Al3La2RhSi2Y (space group #38) | r2SCAN | average Bader volume of La 22.1 Å3 | average Bader volume of Y 15.8 Å3 | average Bader volume of Rh 30.8 Å3 | average Bader volume of Al 13.9 Å3 | average Bader volume of Si 29.4 Å3
Al5Rh4Ru (space group #123) | r2SCAN | Re ε_r at 633 nm wavelength -0.48 | imaginary dielectric function ε_2(633 nm) 16